## Sc solute at the (10-12)[1-210] symmetrical tilt grain boundary in hcp Ru, Γ = 1/0.69 atoms/nm²
PBEsol results
remark: the same calculation in r2SCAN missed its lab check
solute binding energy at the most stable site relative to a substitutional site in bulk Ru, negative if bound: -0.88 eV